{"compound": "Hf2RuAl3", "space_group": "P63/mmc", "system": "(10-10) surface, 4.5 Å film", "method": "vdW-DF-cx", "DOS near EF (about ±0.2 eV) [states/eV per atom]": 1.070}